Calculated properties

An erbium dopant on a tellurium site in alpha-TeO₂ was studied in DFT-r2SCAN, where its Bader charge of the Er atom (defect charge +2) equals 2.28 e, its Bader charge of the Er atom (defect charge +1) equals 2.30 e and its Bader charge of the Er atom (defect charge -1) equals 2.27 e.